DFT results

compound, space group, case, theory, remark, result
MnFePtNi5, Amm2, uniaxial strain ∥ [100]: +2%, DFT (PBEsol), -, lattice parameter a 3.632 angstrom; lattice parameter b 7.111 angstrom; c-axis length 7.111 angstrom; crystal density 10.84 g/cm³; avg. NN distance rNN 2.460 angstrom; minimum distance from Pt to its nearest neighbors 2.500 angstrom
Ba2UMnO6, Fm-3m, -, PBEsol+U, -, maximum local spin moment 3.647 μB
Zr8In4Cd3Ga, I4/mmm, "uniaxially strained by -1.5% along [001], zero transverse strain", DFT (r2SCAN), -, density of states N(E) averaged over approximately EF ± 0.4 eV 0.675 states/eV per atom; energy relative to the unstrained structure 2.314 meV/atom; stress along the uniaxial loading direction (positive for tension) -2.225 GPa
ScPt3Ge, P4mm, -, DFT (r2SCAN), -, density of states N(E) averaged over approximately EF ± 0.2 eV 0.360 states/eV per atom; shear modulus (VRH average) 47.58 GPa; VRH Young's modulus 128.1 GPa; elastic stiffness constant C11 204.1 GPa; elastic stiffness constant C12 114.6 GPa; elastic stiffness constant C13 95.37 GPa
Al7PSb6, I-4m2, -, SCAN, -, conduction-band effective mass 0.26 m0
GaB4AsSb4, Cm, -, MACE-MPA-0 (machine-learned potential), -, shear modulus (VRH average) 39.98 GPa; VRH Young's modulus 104.8 GPa; Hill-averaged Poisson ratio 0.311; Vickers hardness (empirical model) 6.036 GPa; isotropic aggregate VP 5.006 km s⁻¹; transverse sound velocity vt of the polycrystalline aggregate 2.621 km s⁻¹
Ti2Ni6B, Fm-3m, -, DFT (PBEsol), -, reflectance at 589 nm 61.35 %; n(589 nm) 5.147; extinction coefficient k at 589 nm 3.935; n(193 nm) 1.230; extinction coefficient k at 193 nm 2.065
Mn5Al2, R-3m, -, DFT (PBEsol), doubtful, net spin moment 0.0 Bohr magnetons per atom
BaZnSb2, P4/nmm, (001) in-plane biaxial strain of +2.4%, MS-B86bl, doubtful, density of states N(E) averaged over approximately EF ± 0.2 eV 0.160 states/eV per atom
ZrCo2P2, I4/mmm, -, MACE-MPA-0 (machine-learned potential), -, volume per atom 13 Å³ per atom
GdCoPbSi2, Aem2, -, DFT (PBEsol), -, density of states N(E) averaged over approximately EF ± 0.2 eV 0.457 states/eV per atom; spin polarisation of the electronic states near the Fermi level -8.32 %; maximum local spin moment 6.913 μB
Y2FePt3Si4, P-4m2, -, PBEsol+DMFT, -, maximum long-time d-shell magnetic moment in the paramagnetic phase 0.528 μB; largest instantaneous d-shell moment m_inst 1.811 μB; mass enhancement factor 1.273